Computed values

According to r²SCAN, Zr6FeGe2 (#189) has a field gradient Vzz (Fe) of 1.45 ×10²¹ V/m², a field gradient's asymmetry (Fe) of 0.00, a field gradient Vzz (Ge) of 3.81 ×10²¹ V/m², a field gradient's asymmetry (Ge) of 0.00, a quadrupole coupling size (Ge) of 18.1 MHz and a highest NQR line (Ge) of 3.01 MHz.

At the r²SCAN+rVV10 level, Rb2CeCuCl8 (#2) shows a calculated least direct gap of 1.05 eV.

At the r²SCAN+rVV10 level, Y8As3Te4Se (R-3m) shows an electrons per atom (filled shells, Y 4d) of 2.1, an electrons per atom (filled shells, As 4s) of 1.5, a band centre from the Fermi level (filled shells, As 4s) of -11.53 eV, an electrons per atom (filled shells, As 4p) of 3.9, a band centre from the Fermi level (filled shells, As 4p) of -3.46 eV and an electrons per atom (filled shells, Te 5s) of 1.6.

According to r²SCAN+U, Tl2GaCrF6 (Pmmn) has a net moment of 0.3 μB/atom.